Calculated properties

Compound  Space group  Case  Functional  Result
orthorhombic Ni2Nb2GeSi(0 1 0)  #26  d_slab = 21.3 Å  r2SCAN  mean distance to the nearest neighbour 2.418 Å; distance between the film's outermost nuclei 20.07 Å; shortest distance between two atoms 2.269 Å
MgSc2GeO6  R3  Sb substituting for Ge, 25% Sb  HSE06  lattice constant a 5.219 Å; lattice constant c 13.86 Å; mean distance from the doped site to its 6 nearest neighbours 2.104 Å; change in volume per atom 3.068 %